With HSE06 ΔSCF on r2SCAN+rVV10 geometries, we obtain for a Cl atom (bonded to Mo, and to Ti of the surface) of intact adsorbed MoO2Cl2 on surface-hydroxylated anatase TiO2(001) (4.7 OH_t/nm²) (areal coverage of 0.78 per square nanometer) (remark: not checked against measurements; the real surface's full reconstruction is left out) a core-level Cl 2p3/2 binding-energy shift (relative to Cl bonded to Mo in gaseous MoO2Cl2) of -1.81 eV.
With optB88-vdW//rev-vdW-DF2, we obtain for HCO* on Ir(111) at an EtCp precoverage of 1.9 nm⁻² (cell cross-section 1.61 nm^2) (remark: the same calculation in rev-vdW-DF2 missed its lab check on clean surfaces) a formation energy (against CH4(g), H2O(g) and H2(g)) of 1.16 eV.
Calculations on an O atom (bonded to 2 In, 1 Ga and 1 Zn at 1.93 to 2.20 Å) in amorphous In-Ga-Zn oxide (In:Ga:Zn = 1:3:2) (defect-free, quenched sample 8) with r2SCAN (remark: such values missed their lab check; a learned potential made the glass) yield a quadrupole coupling C_Q of ¹⁷O of 2.62 MHz and a field-gradient asymmetry η of 0.63.
With HISS, we obtain for substitutional W on the Al site in wurtzite AlN (spin magnetic moments of 4 and 5 μB in charge states -1 and -2, respectively) a mass-weighted displacement ΔQ between the charge states (-1/-2) of 4.69 amu^½ Å and a largest displacement of an atom between the charge states (-1/-2) of 0.31 Å.